Simulation summary

With PET-OMat-S (machine-learned potential), we obtain for YU₃Bi₄ (Pm3̄m, no. 221) a Hill-averaged shear modulus G_H of 23.01 GPa, an E_Hill of 60.75 GPa, a maximum phonon frequency at Γ (simulation cell) of 136.2 cm^-1, an E_mix (ref. UBi and YBi, both Fm3̄m) of 10.42 meV/atom and a Poisson's ratio (Hill) of 0.320.

With HSE06, we obtain for the (100) facet of Sr₂AuCu (P2₁/m, no. 11) (11.5 Å film) a work function Φ of 2.9 eV.

With AM05, we obtain for neutral Nb_Ta (site 4 of 4) in Ta₈Nb₅ (P1̄, no. 2) (26-atom cell, Ta-rich) (remark: doubtful: it includes the strain energy of another functional's geometry) a formation energy of 0.0 eV.

Calculations on the (001) surface of Sc8Ta (I4/mmm) (9.0 Å film) with PBEsol yield a calculated E_g of 0.0 eV.

With HSEsol, we obtain for Zn₂HfGeO₆ (R3, no. 146) a m_e* of 0.34 m₀.

Calculations on In_Cr in Ba₂ZrCrO₆ (Fm3̄m, no. 225) (1 in 4) with HSE06 yield a mean density of states in a window of roughly ±0.4 eV centred on E_F of 0.285 states/eV per atom, a spin polarization P close to the Fermi level of 59.03 %, a net spin magnetic moment per cell of 5.012 μB and a highest spin magnetic moment among all atomic sites of 1.698 μB.

With r2SCAN+D3(BJ), we obtain for Zr₂Mo₆S₁₅Cl (P1, no. 1) a cell parameter a of 6.492 angstrom, a cell length b of 6.540 angstrom and a lattice parameter c of 12.70 angstrom.

With r²SCAN, we obtain for the (100) surface of Y2InSn2 (P4/mbm) (15.4 Å film) an average distance from each atom to its closest neighbor of 2.995 angstrom, a separation of the film's two opposite outermost atomic planes of 13.93 angstrom and a shortest nearest-neighbor distance of 2.877 angstrom.

Calculations on Ta_Lu in Lu₂Si₂O₇ (C2/m, no. 12) (25% Ta) with HSE06 yield a cell parameter a of 6.731 angstrom, a cell length b of 8.869 angstrom, a lattice parameter c of 4.676 angstrom, an average distance from the impurity site to the 6 nearest atoms of 2.168 angstrom and a relative variation of the volume per atom of -1.621 %.

Calculations on the (101) facet of CaY₂As₂ (P4/mbm, no. 127) (10.5 Å film) with HSE06 (remark: doubtful: it includes the strain energy of another functional's geometry) yield a γ_surf of 1.3 J m⁻².

Calculations on the (001) facet of BaTiO₃ (P2₁/m, no. 11) (18.9 Å film) with vdW-DF2 (remark: doubtful: it includes the strain energy of another functional's geometry) yield a γ_surf of 0.4 J m⁻².

With HSE12+SOC, we obtain for the (112̄0) facet of Li₄SrBi₂ (R3̄m, no. 166) (7.2 Å film) (remark: doubtful: it includes the strain energy of another functional's geometry) a γ_surf of 0.6 J m⁻².